Calculations on V2GaC [P63/mmc] (+2% biaxial strain in the (0001) plane, other dimensions held) with WC yield a density of states within about 0.2 eV of the Fermi energy of 0.580 states/eV per atom.
Calculations on Ga2AuBa [#63] with SOGGA yield a V/N of 23.5 A^3/atom.
Calculations on C14H18Ag2Cl4N2 [#12] with TASK yield a calculated direct gap Eg,dir of 0.965 eV.
With GGA-PBEsol, we obtain for Pb5Ge6C [#156] (on the lattice of Sn5Ge6C) a reflectivity at 589 nm of 46.76 %, a n at 589 nm of 3.836, an Im(ñ) at 589 nm of 2.331, a n at 193 nm of 0.757 and an Im(ñ) at 193 nm of 2.195.
With HSE, we obtain for NiSrSO6 [#149] (+1% biaxial strain in the (0001) plane) a calculated bandgap of 2.95 eV.
With PBEsol+DMFT, we obtain for WMnAg2O6 [#146] a calculated bandgap of 1.45 eV.
Calculations on PtLuLiGe [#216] with GGA-PBEsol (remark: doubtful) yield a static k value of 28.9.
With HSE, we obtain for GaMnHf4 [#124] an E_form of 0.07 eV per atom.